1. Ba3Fe2O5Te in P4/mmm: r2SCAN density 6.17 g/cm³, energy above competing phases 15 meV/atom, cohesive energy 5.17 eV/atom